{"compound": "IrTi3Si4", "space_group": "#6", "method": "PET-OMat-S (machine-learned potential)", "energy of formation [eV per atom]": -0.63}